| compound | space group | case | theory | avg. surface energy γs [J m-2] | tensile surface stress averaged over both faces and all in-plane directions [N/m] |
|---|---|---|---|---|---|
| hexagonal Tb₆FeBi₂ (0001) surface | P6̄2m | outermost layer Tb₃Fe, subsurface Tb₃Bi₂ and, on the other side, outermost layer Tb₃Bi₂, subsurface Tb₃Fe | r2SCAN+rVV10 | 1.24 | 1.1 |